Calculated properties

crystal  symmetry  functional  effective electron mass at 2° to the [101] direction [m₀]  effective electron mass at 10° to the [110] direction [m₀]
triclinic OsC6N4H8Cl4  P-1, No. 2  r2SCAN+rVV10  2.0  42